InAlP2 (P-4m2) with C on 12.5% of the In sites (1.4×10²¹ cm⁻³), ordered alloy, periodic array of neutral dopants, at the undoped r2SCAN lattice, site symmetry m, no spin-orbit coupling | TASK on r2SCAN geometries (remark: not checked against measurements; another form is close in energy, and other methods may prefer it; the valence band edge is ill-defined) | computed mean energy of the lowest majority-spin impurity band in the gap (above the valence band edge): 0.61 eV | computed bottom of the lowest majority-spin impurity band in the gap (above the valence band edge): 0.45 eV | computed top of the lowest majority-spin impurity band in the gap (above the valence band edge): 0.75 eV | filling of the lowest majority-spin impurity band in the gap: 100 % | share on C of the lowest majority-spin impurity band in the gap: 32 % | share on C's neighbors of the lowest majority-spin impurity band in the gap: 34 %
rutile GeO2 (P42/mnm) with a 2.08% Mo fraction on the Ge sublattice (7.5×10²⁰ cm⁻³), periodic dopants in the neutral charge state, lattice vectors of the r2SCAN-relaxed undoped host, spin-orbit effects omitted | TASK on r2SCAN geometries (remark: not checked against measurements) | computed mean energy of the lowest majority-spin impurity band in the gap (above the valence band edge): 1.21 eV | computed bottom of the lowest majority-spin impurity band in the gap (above the valence band edge): 1.21 eV | computed top of the lowest majority-spin impurity band in the gap (above the valence band edge): 1.22 eV | filling of the lowest majority-spin impurity band in the gap: 100 % | share on Mo of the lowest majority-spin impurity band in the gap: 80 % | share on Mo's neighbors of the lowest majority-spin impurity band in the gap: 7 %